DFT results

In4P2AsSb in P3m1, (11-20) facet, 4.3 Å slab by DFT (r2SCAN) -> CBM depth below vacuum 3.5 eV
MgBe2P2 in P-3m1, (11-20) facet, 12.7 Å slab by SOGGA -> CBM depth below vacuum 3.9 eV
LiSnBr3, sheet by TASK -> CBM depth below vacuum 2.7 eV
CsCaInBr6 in P312, (11-20) surface, 14.4 Å film by r²SCAN+D4 -> CBM depth below vacuum 4.2 eV